Calculated properties

| compound | symmetry | system | theory | remark | result |
|---|---|---|---|---|---|
| a-HfO2 with an OH site density of 6.7 sites/nm² | - | diethyl disulfide adsorbed, in-plane cell area 1.19 nm² | r2SCAN+rVV10 | one patch of a glass that a learned potential made | adsorption-induced change in cell dipole moment, positive with the positive end outward 0.25 e Å; ZPE correction to the adsorption energy 0.03 eV; entropy of adsorption in the harmonic approximation at 250 °C and 1 bar -176 J/(mol K) |
| perovskite SrTiO3:Zn,La (1 Zn_Ti + 2 La_Sr per 4 f.u.) | - | most favorable arrangement found, P1 symmetry, no external stress | DD-PBE0 on r2SCAN+rVV10 geometries | not checked against measurements | calculated band gap 3.34 eV |
| Ta2Si | I4/mcm, #140 | off-stoichiometric, +0.2 at.% Ta | RPBE + transition-state theory with r2SCAN vibrations | the same calculation in r2SCAN missed its lab check on diffusion in compounds; a lower path may exist | Arrhenius activation energy of the basal-plane mass-transport diffusion coefficient of complete formula units (not a tracer coefficient) at 300 °C 5.93 eV; common logarithm of the basal-plane net-transport diffusivity (not the tracer value) of whole formula units in cm²/s at 100 °C -80.6; common logarithm of the basal-plane net-transport diffusivity (not the tracer value) of whole formula units in cm²/s at 300 °C -52.6; common logarithm of the basal-plane net-transport diffusivity (not the tracer value) of whole formula units in cm²/s at 400 °C -44.9 |
| Rh(chd) adsorbed on Rh(211) | - | chd: 1,3-cyclohexadiene | rev-vdW-DF2 | - | shortest rhodium-rhodium bond from adsorbate to surface 2.55 Å; shortest interfacial C–Rh bond, adsorbate C to surface Rh 2.13 Å; longest intra-adsorbate Rh-C bond length 2.19 Å; longest C-C bond length in the adsorbate 1.53 Å |
| MoO2Cl2/Si(100) adsorption system, bare p(2×2) substrate with buckled dimers | - | coverage 0.85 per nm², reacted: split into MoO2Cl (on Si) and Cl (on Si), 1 Mo-Cl bond opened | RPBE-D3//r2SCAN+rVV10 | the same calculation in r2SCAN+rVV10 missed its lab check; other products may be lower | reactive adsorption energy from the gas (negative if exothermic) -3.09 eV |
| wurtzite AlN co-doped with Ga (16.7% of cation sites) and Y (16.7% of cation sites) | - | 0 GPa, Al32Ga8Y8N48 quasirandom supercell, single configuration | r2SCAN+rVV10 | - | (Z*_11 + Z*_22)/2 of Al, mean, with axis 3 along c 2.59 e; mean Z*_zz of Al (z ∥ c) 2.70 e; (Z*_11 + Z*_22)/2 of Ga, mean, with axis 3 along c 2.60 e; mean Z*_zz of Ga (z ∥ c) 2.75 e; (Z*_11 + Z*_22)/2 of Y, mean, with axis 3 along c 3.22 e; mean Z*_zz of Y (z ∥ c) 3.36 e |
| gas-phase reaction In(NEt2) → In + NEt2 | - | - | r2SCAN-D4//PBE0-D3(BJ) | not checked against measurements; spin-orbit coupling is treated only roughly | ΔH_diss(298 K) of the bond 231.1 kJ/mol |
| amorphous InGaZnO4 of low density (5.24 g/cm³) | - | In atom (neighbours O at 2.08, 2.14, 2.26 and 2.31 Å; nearest metal Zn at 3.21 Å; 1.8 Å from the defect) with the most spin in its sphere at an O vacancy (charge +1; the missing O was bonded to 1 In, 1 Ga and 1 Zn; nearest metals In at 1.8 Å, Zn at 2.1 Å, Ga at 2.8 Å, In at 3.0 Å and Ga at 3.3 Å) | DFT-r2SCAN | not checked against measurements; a learned potential made the glass; this method's Ga and In couplings were 30 to 70% too small in two measured radicals; the isotropic part lacks core polarization; this form is never the stable one in HSE06 | isotropic hyperfine constant A_iso of ¹¹⁵In 4880 MHz; ¹¹⁵In hyperfine interaction along the principal axis of weakest coupling 4790 MHz; second-strongest principal hyperfine coupling to the indium-115 nucleus 4791 MHz; principal ¹¹⁵In hyperfine coupling constant of greatest magnitude 5059 MHz |
| an isolated pair of neutral Br and Sn atoms | - | lowest electronic state found, head-on collision, by centre-of-mass energy | scalar-relativistic PBE0 | not checked against measurements | minimum interatomic separation R_min in a collision at 1000 eV 0.672 Å; minimum interatomic separation R_min in a collision at 3000 eV 0.4739 Å |
| hcp Ru | P63/mmc | Mn migration by the vacancy mechanism, path: the lowest for long-range travel, on Ru's site, paired with a vacancy of Ru | DFT-r2SCAN | a rival form or path lies close; the same calculation in PBEsol missed its lab check | minimum eigenvalue of ΔP_ij = P_ij(saddle) − ⟨P_ij(ground state)⟩, averaged over orientations, P being the elastic dipole tensor (positive for expansion) -1.1 eV; ΔP_2 (ΔP_1 ≤ ΔP_2 ≤ ΔP_3), principal values of the saddle-point elastic dipole minus the orientation-averaged ground-state dipole, positive = expansive 0.1 eV; largest principal value of the saddle-point elastic dipole tensor relative to the orientationally averaged ground-state dipole tensor (positive for lattice expansion) 11.0 eV |
| HfN | Fm-3m, #225 | vacancy-mediated Mn diffusion, substitutional on the Hf site, paired with a Hf vacancy, chemical potentials limited by the elemental phases or spontaneous vacancy formation, competing compounds neglected | DFT-r2SCAN | this method missed its lab check; diffusion in real samples may be far faster | E_a for diffusion, equilibrium c_v, Hf-rich 4.58 eV; E_a for diffusion, equilibrium c_v, N-rich 3.70 eV |
| bond scission in SiF2CH3* giving CH3* and SiF2* on C49-TiSi2(021) terminated by Si atoms (lattice constants a < c < b) | - | - | optB88-vdW//rev-vdW-DF2 | the same calculation in rev-vdW-DF2 missed its lab check | activation energy from the adsorbed reactant 1.29 eV |
| Si-Ge bond oxidation in an aqueous medium with HO2⁻ as the oxidant (SiGe represented by a SiH2(OH)-Ge(GeH3)3 cluster) | - | microsolvated by 3 additional H2O, c(etchant) = 1 mol/L, oxidation in multiple steps | B3LYP-D4/C-PCM | this method missed its lab check; ωB97M-V's barriers for Ge and SiGe are far above those from measured etch rates | free energy rise between the two structures that determine the ωB97M-V barrier (25 °C) 41.3 kJ/mol |
| third intermediate in the aqueous cleavage of the Si-N bond of SiF3-NH2 (a cluster model of silicon nitride) by water | - | 3 further explicit waters, in pure water, associative path; at this point: adduct | B3LYP-D4/C-PCM | - | d(Si–N) for the bond to the leaving group 1.946 Å; Si–O distance to the incoming group 1.638 Å; angle of the new bond relative to the bond to the leaving group 88 deg |
| breakdown of Co(CH3)Cl already adsorbed on cobalt (0001) into CoCl* and CH3* | - | - | RPBE//rev-vdW-DF2 | this method puts whole depositions too far uphill | Δ_rE for separately adsorbed species -0.19 eV |
| the gas-phase reaction CoCp(CO)(NH3) → CoCp(CO) + NH3 | - | - | ωB97M-V//PBE0-D3(BJ) | this method missed its lab check; a ground state's spin is unsure | ΔH_diss(298 K) of the bond 50.8 kJ/mol; Gibbs free energy of reaction at 298 K and 1 bar 16 kJ/mol; Gibbs free energy of reaction at 500 K and 1 bar -9 kJ/mol; Gibbs free energy of reaction at 700 K and 1 bar -34 kJ/mol |
| gadolinium- and germanium-doped Pca2_1 ZrO2 with the two dopants on 12.5% and 6.25% of the cation sites respectively and 3.12% of the O sites vacant for charge compensation | - | zero stress, single Zr26Gd4Ge2O62 SQS, single domain, axis 1 ∥ long axis, axis 3 ∥ P (fluorite reference) | DFT-HSE06 | not checked against measurements; the polar phase is strongly distorted | C44 59 GPa; C55 55 GPa; C66 82 GPa |
| MoSi2(112) surface reaction CO2* → CO* + O* (tetragonal structure, Si-terminated slab, 12.1 at./nm² of preadsorbed O) | - | slab cell with a surface area of 1.24 nm² | harmonic transition-state theory on r2SCAN+rVV10//rev-vdW-DF2 | the same calculation in rev-vdW-DF2 missed its lab check on clean surfaces' barriers; the surface itself rearranges; the layer rearranges into a higher form than its reference, and a lower one may exist; the layer has a lower arrangement that the search missed; the barrier may be too high, as the path starts above the reactants' lowest state; may include a further rebuilding of the surface | log10(k_rev/s⁻¹) at 300 °C, per site at unit coverages -2.3 |
| ring-closed CCCHCHCH adsorbed on the silicon-terminated (111) face of CoSi2 | - | - | r2SCAN+rVV10//rev-vdW-DF2 | the same calculation in rev-vdW-DF2 missed its lab check | formation energy (reference species: CH4(g), H2(g)) 6.77 eV |
| a-In–Ga–Zn–O with cation ratio In:Ga:Zn = 2:2:1 | - | O atom (bonded to 3 In and 1 Zn at 1.96 to 2.18 Å), sample 8, generated by quenching, no defect introduced | r2SCAN with semicore states | such values missed their lab check; a learned potential made the glass | nuclear quadrupole coupling constant C_Q of ¹⁷O -1.16 MHz |
| WSi2 | I4/mmm, #139 | vacancy-mediated Pt diffusion, substitutional on the W site, paired with V_W | PBEsol on r2SCAN geometries | the same calculation in r2SCAN missed its lab check; may not be converged with the cell's size; an upper bound | activation energy of diffusion at a fixed vacancy concentration 6.22 eV |
| a free-standing (100) film of 6 cation layers cut from antipolar orthorhombic (Pbca) ZrO2 | - | indexed on a 10.1 × 5.3 × 5.1 Å cell, with 2 H2O taken up on each face per 27 Å² cell | LDA on r2SCAN+rVV10 geometries | not checked against measurements; sensitive to the arrangement of H | magnitude of the vacuum potential step across the slab 0.00 eV |
| the gas-phase reaction Ru(dmpd)2 + Si(NH2)4 → Ru(NHSi(NH2)3)(dmpd) + Hdmpd | - | second reactant: a molecular model of an amino group; surface modeled: silicon nitride; Hdmpd: 2,4-dimethyl-1,3-pentadiene, dmpd: 2,4-dimethylpentadienyl | transition-state theory with Eckart tunneling on r2SCAN-D4//ωB97X-D3(BJ) | not checked against measurements | base-10 logarithm of the limiting high-pressure rate constant k_∞ in cm³ molecule⁻¹ s⁻¹ at 100 °C -23.2; base-10 logarithm of the limiting high-pressure rate constant k_∞ in cm³ molecule⁻¹ s⁻¹ at 200 °C -21.6; base-10 logarithm of the limiting high-pressure rate constant k_∞ in cm³ molecule⁻¹ s⁻¹ at 300 °C -20.6; base-10 logarithm of the limiting high-pressure rate constant k_∞ in cm³ molecule⁻¹ s⁻¹ at 400 °C -19.9 |
| InAs | F-43m, #216 | As vacancy at the intrinsic stacking fault on (111), charge state +1, relative to its bulk site on the lower-energy side of the polar fault | HSE06 on r2SCAN geometries (VASP) | not checked against measurements; uncertain by about 0.005 eV from the potential step across the fault | relative energy of the site in a hexagonally stacked layer 0.4 Å from the fault centre towards the anion-terminated face -0.022 eV; relative energy of the site with local hexagonal stacking 3.1 Å from the fault midplane on the cation-face side -0.026 eV |